With HSE06, we obtain for cubic Hg₄SeS₃ (P4̄3m, No. 215) a volume of 27 Å³ per atom.
With r2SCAN+rVV10, we obtain for Th4O7 (Fd-3m) a net moment of 0.0 μB per atom.
With RPBE, we obtain for a hexagonal Bi₂PdBa₆(112̄0) slab (P6̄2m, No. 189) (remark: relaxed again to a volume 10% larger than its try's) an adsorption energy of N by RPBE of -0.47 eV.
Calculations on triclinic AgNdCl₄ (P1̄, No. 2) with r2SCAN+rVV10 (on a learned potential's structures, which DFT didn't relax again where its forces were small, with any size correction from that potential's own relaxations) yield a migration barrier for Cl by vacancies along the easiest path of 0.37 eV.